DFT results

compound & space group & case & functional & remark & result \\
\hline
cubic elemental silicon & Fd-3m & silicon recoil atom, 144-atom simulation box at 0 K, 4 bonded Si neighbours, knock-on along [1 0.31 -0.38] at 56° to the direction towards one of them, Si atom 4.5 Å forward along the recoil axis and 0.2 Å off it & r2SCAN molecular dynamics & not checked against measurements; may be too low, as the damage wasn't relaxed & displacement threshold T$_d$ for residual damage of any type 16.4 eV; E$_d$ (Frenkel defect, not necessarily of the primary knock-on atom) 16.4 eV \\
MgO & Fm-3m & recoiling O atom, bonded to 6 Mg, 184-atom cell at 0 K, kicked along [0.59 -0.85 -1], 46° from pointing at a bonded neighbour, on a line that passes 0.8 Å from the Mg atom 3.5 Å ahead & r2SCAN molecular dynamics & this method missed its lab check in oxides & displacement threshold T$_d$ for residual damage of any type 34.2 eV; E$_d$ (Frenkel defect, not necessarily of the primary knock-on atom) 34.2 eV \\
hafnium(IV) oxide & - & hafnium recoil atom, monoclinic baddeleyite structure, axes a < b < c, β = 99°, bonded to 7 O, 192-atom cell at 0 K, kicked along [1 0.27 -0.19], 39° from pointing at a bonded neighbour, on a line that passes 0.9 Å from the O atom 4.3 Å ahead & r2SCAN molecular dynamics & this method missed its lab check in oxides; may be off, as a trajectory didn't conserve energy well; the damage lies in a narrow window, as a stronger kick left none & displacement threshold T$_d$ for residual damage of any type 11.4 eV \\
AlN & P63mc & recoiling N atom, wurtzite structure, bonded to 4 Al, 192-atom cell at 0 K, kicked along [-1 0.57 0.43 0.55], 33° from pointing at a bonded neighbour, on a line that passes 1.0 Å from the Al atom 1.6 Å ahead & r2SCAN molecular dynamics & not checked against measurements & displacement threshold T$_d$ for residual damage of any type 19.7 eV; E$_d$ (Frenkel defect, not necessarily of the primary knock-on atom) 19.7 eV \\
Si3N4 & - & recoiling Si atom, β-Si3N4 structure, bonded to 4 N, 182-atom cell at 0 K, kicked along [0.23 0.03 -0.26 1], 60° from pointing at a bonded neighbour, on a line that passes 1.2 Å from the N atom 3.4 Å ahead & r2SCAN molecular dynamics & not checked against measurements & displacement threshold T$_d$ for residual damage of any type 34.2 eV; E$_d$ (Frenkel defect, not necessarily of the primary knock-on atom) 34.2 eV \\
cubic carbon & Fd-3m & carbon recoil atom, 184-atom simulation box at 0 K, 4 bonded C neighbours, knock-on along [-1 0.19 0] at 47° to the direction towards one of them, C atom 3.5 Å forward along the recoil axis and 0.7 Å off it & r2SCAN molecular dynamics & not checked against measurements & displacement threshold T$_d$ for residual damage of any type 34.2 eV; E$_d$ (Frenkel defect, not necessarily of the primary knock-on atom) 34.2 eV \\
hexagonal carborundum & P6$_3$mc & carbon recoil atom, primary knock-on atom with 4 bonds to Si on one of the crystallographically distinct 4H sites, supercell of 192 atoms at 0 K, launched towards one bonding partner roughly 3° off their axis, 3° from the direction to a bonded atom and 68° from the c axis, along a line missing the silicon atom 1.9 Å ahead by 0.1 Å & r2SCAN molecular dynamics & not checked against measurements & displacement threshold T$_d$ for residual damage of any type 41.0 eV; E$_d$ (Frenkel defect, not necessarily of the primary knock-on atom) 41.0 eV \\